Simulation summary

formula	space group	system	theory	remark	result
free-standing monolayer 1H-MoS₂ with a 21.8°, Mo-Mo-bonded 5-7 tilt boundary and one adsorbed V atom	-	-	r2SCAN+rVV10	this method missed its lab check	binding energy (at its deepest site, against the free atom, positive if bound) 5.02 eV; energy relative to the free atom (at the transition state for passing through) -4.34 eV; energy relative to bulk V (at its deepest site) -0.11 eV; energy relative to bulk V (at the transition state for passing through) 0.57 eV; energy relative to an adatom on the pristine sheet (at its deepest site) -2.58 eV; energy relative to an adatom on the pristine sheet (at the transition state for passing through) -1.91 eV
amorphous SiOCN containing 11 atomic percent hydrogen (modeled as Si₄₀O₄₀N₁₈C₁₀H₁₄)	-	one Cl2 molecule, guest in the most stable position of one cell, its centre 2.32 Å from the nearest atom of the empty glass, nearest guest–host pair Cl–H at 2.40 Å	PBE0-D3(BJ) on r2SCAN+rVV10 geometries	not checked against measurements; the glass is a bond-switching model; for the intact gas, which may also react with the glass	solution energy (from the free gas, negative if bound) -0.40 eV
a-HfO₂ slab with 6.7 surface OH per nm²	-	reaction O-H* + HfCp2Cl2 → O-Hf(C5H5)2Cl* + HCl (HfCp2Cl2 = dichlorobis(cyclopentadienyl)hafnium) at a full inhibitor layer of (dimethylamino)trimethylsilane (bound by SiMe3(NMe2) + H* → SiC3H9* + C2H7N; 2.5 per nm²), less one molecule per cell,, A = 1.19 nm² per cell	rev-vdW-DF2//r2SCAN+rVV10	not checked against measurements; one patch of a glass that a learned potential made	reaction energy (from the separated reactants to the separated products) 0.23 eV
gas-phase dissociative ionization e⁻ + ZnMe(CH2tBu) → Zn(CH2tBu) + CH3⁺ + 2 e⁻	-	-	PBE0-D3(BJ)//ωB97X-D3(BJ)	not checked against measurements	thermochemical threshold energy at 0 K 12.99 eV
vacuum-separated HfO₂ (-111) slab containing 6 cation layers and constructed from the monoclinic structure (space group P21/c)	-	La-doped in the top cation layer, 2 La on Hf sites and 1 oxygen vacancy per 44 Å², unpassivated	r2SCAN on r2SCAN+rVV10 geometries	not checked against measurements	solution energy (taking up hexagonal La2O3 and giving off monoclinic HfO2) -0.517 eV per La; change on doping in the vacuum-level step (face near the dopants minus far face) -1.68 eV
adatom on Ir(111)	-	reaction Ir* + 2 Hhfac(g) → Ir(hfac)2(g) + H2(g) at the added Ir atom (originally bonded to 3 Ir), surface area of 1.59 nm² per cell	r2SCAN+rVV10	not checked against measurements	overall reaction energy per atom removed 0.37 eV
interstitial C in the Nb(110) subsurface	-	1.6 C atoms/nm², lowest-energy site 2.15–4.3 Å below the surface	RPBE on rescaled rev-vdW-DF2 geometries	the same calculation in rev-vdW-DF2 missed its lab check on pure metals	absorption energy (C taken from gaseous CH4 minus 2 H2, negative if exothermic) 0.57 eV; energy relative to C on the surface -0.03 eV
Hf(OiPr)4 adsorbed on Ru(0001), with a quarter layer of O in hcp hollows (2×2)	-	coverage 0.57 per nm², intact	rev-vdW-DF2	not checked against measurements; counts from the monomer, though the vapour can be largely dimers	adsorption energy (negative if bound) -2.66 eV
Co₂Al₉	P2₁/c	r2SCAN-optimized geometry with lattice parameters a < b < c	PBEsol + Boltzmann transport with a constant mean free path	the same calculation in r2SCAN missed its lab check; so anisotropic that a polycrystal's value can lie far from the mean	apparent carrier density from the size of the mean Hall coefficient at 295 K 2.51 ×10²² cm⁻³; Hall mobility at 295 K per nm of mean free path 0.993 cm²/(V s)
reaction Rh(EtCp)(CO)2* + H* → Rh(CO)2* + EtCpH* on Rh(111)	-	EtCpH: 1-ethylcyclopentadiene	harmonic transition-state theory on RPBE//rev-vdW-DF2	the path may rise further; only an estimate, as no saddle converged	log10 of the forward rate constant in s⁻¹ (200 °C, per site at unit coverages) -4.1; log10 of the forward rate constant in s⁻¹ (300 °C, per site at unit coverages) -1.1; log10 of the forward rate constant in s⁻¹ (400 °C, per site at unit coverages) 1.1; log10 of the backward rate constant in s⁻¹ (300 °C, per site at unit coverages) 4.5
3C polytype of SiC (F-43m) with indium substituting for 6.25% of the carbon at a dopant density of 3.0×10²¹ cm⁻³	-	neutral dopants arranged periodically, fixed undoped r2SCAN cell, without spin-orbit interaction	HSE06 on r2SCAN geometries	not checked against measurements	calculated band gap of the undoped host 2.223 eV
the gas-phase reaction ReCp(CO)2(thf) → ReCp(CO)2 + THF	-	thf: tetrahydrofuran	PBE0-D3(BJ)	not checked against measurements	bond dissociation enthalpy at 298 K 121.6 kJ/mol; reaction entropy at 298 K and 1 bar 171 J/(mol K)
hydrogenated amorphous silicon carbon nitride (SiCN:H) with 39 at.% H (model composition Si₃₆N₂₂C₂₈H₅₄)	-	one Xe atom, at the transition state in the bottleneck of one simulation cell, centered 0.98 Å from the nearest atom of the unperturbed glass, shortest contact Xe···H 2.59 Å	r2SCAN+rVV10	the glass is a bond-switching model	Bader charge of Xe 0.03 e; largest displacement of an atom of the glass 2.01 Å; strain energy of the glass 0.90 eV
D011 NiAl₃	-	-	optB88-vdW//rev-vdW-DF2	-	harmonic enthalpy of formation at 298 K -0.429 eV/atom
tetragonal (P42/nmc) Hf0.5Zr0.5O2 with Ge on 6.25% of the cation sites	-	stress-free, one quasi-random Hf15Zr15Ge2O64 cell	r2SCAN+rVV10	the cell is held, and may deform if free	mean Born effective charge of Ge 3.93 e; mean Born effective charge of Hf 5.29 e; mean Born effective charge of Zr 5.38 e; mean Born effective charge of O -2.62 e
InMe3 adsorbed on amorphous Si3N4 with 4.3 NH2 and 4.3 NH per nm²	-	coverage 0.86 per nm², reacted: split into InC2H6 (on N) and CH3 (on Si), 1 In-C bond opened	r2SCAN+rVV10	not checked against measurements; one small patch, and a learned potential made the glass; the surface is metastable, as it has a lower form; other products may be lower	reactive adsorption energy from the gas (negative if exothermic) -2.53 eV
perovskite cell of 8 SrTiO₃ units with 4 of its strontium atoms replaced by calcium	-	one quasi-random cell, (001) film at -2% biaxial strain, space group P42mc, pseudocubic axes a ≤ b	DFT-PBEsol	the same calculation in PBEsol on the r2SCAN+rVV10 structure missed its lab check; for one orientation of the dopants	optical permittivity along a 5.85; optical permittivity along b 5.85; optical permittivity along c 5.13
bare Mo(110) surface	-	ordered monolayer of the thiol C2H6S (R-SH → RS* + ½ H2, R = ethyl)	rev-vdW-DF2	not checked against measurements; a small difference, which magnifies errors	reaction energy per added molecule (on going from 3.58 to 4.09 per nm², negative if favourable) -2.2 eV; reaction energy per added molecule (on going from 4.09 to 4.77 per nm², negative if favourable) -2.3 eV
electron-induced dipolar dissociation of gaseous ReO₂H into H⁻ and ReO₂⁺	-	-	r2SCAN-D4//ωB97X-D3(BJ)	not checked against measurements; a ground state's spin is unsure	thermochemical threshold energy at 0 K 11.78 eV
gas-phase reaction MoCl₄ + CH₃OH → Mo(CH₃O)Cl₃ + HCl	-	-	CCSD(T)//ωB97X-D3(BJ)	the same calculation in ωB97M-V missed its lab check on transition metals' reaction enthalpies	reaction enthalpy at 298 K 9.4 kJ/mol
lone Li atom on free-standing graphene with a V3 trivacancy	-	-	RPBE on r2SCAN+rVV10 geometries	not checked against measurements; leaving the opening costs more	barrier to pass through the sheet from where it lands 0.49 eV
amorphous-state AlF₃	-	ligand transfer F* + Si(CH3)4 → CH3* + SiF(CH3)3, which hands CH3 to a top Al atom (originally bonded to 5 F), surface area of 1.39 nm² per cell	r2SCAN+rVV10	one site of one small amorphous model	length of the new C-Al bond in the product 1.92 Å
single W adatom on the W_0.75Sb_0.25 surface alloy on W(110) (alloyed in the top layer only)	-	-	r2SCAN+rVV10	the adatom is metastable, as it's lower once it enters or rearranges the surface; the adatom is partly embedded, or the surface buckles under it; the added element's arrangement is assumed	energy change on exchange with a surface atom -3.792 eV
electron-induced dipolar dissociation of gaseous LaH₂(NH₂) into H⁻ and LaH(NH₂)⁺	-	-	PBE0-D3(BJ)//ωB97X-D3(BJ)	not checked against measurements	thermochemical threshold energy at 0 K 7.42 eV